When KAl(CO3)2 [R-3] is calculated with r²SCAN with spin–orbit coupling, the valence-band spin splitting is 0.00 meV, the linear-in-k valence-band spin-splitting parameter is 0.00 eV Å, the spin-splitting energy ΔE (CB) is 0.00 meV and the conduction-band spin-splitting coefficient α is 0.00 eV Å.